{"formula": "NaZr2S3", "sg": "P-3m1", "case": "(0001) facet", "xc": "DFT (r2SCAN)", "work function [eV]": 1.4}